Simulation summary

Q: What does hybrid DFT (HSE06) give for PdPS (space group Pca21)?
A: The calculated E_gap is 0.00 eV.
Measurements on PdPS (Pbcn) find a band gap of 1.4 eV (single crystal, 300 to 450 K, thermal gap, twice the activation energy, resistivity vs temperature).

Q: What does r2SCAN+rVV10 give for H3 Si1 Te1 (space group No. 2)?
A: The cell volume per atom is 18.4 A^3/atom.